First-principles data

| formula | system | functional | remark | segregation energy from the film's middle (negative if favorable) [eV per In] |
|---|---|---|---|---|
| unsupported (-111) nanosheet comprising 6 cationic layers of m-HfO₂ (P21/c) | bare, defects per 44 Å²: 2 In on Hf and 1 V_O, dopant position: cation layer 1 (surface) | r2SCAN+rVV10 | this method missed its lab check | -1.033 |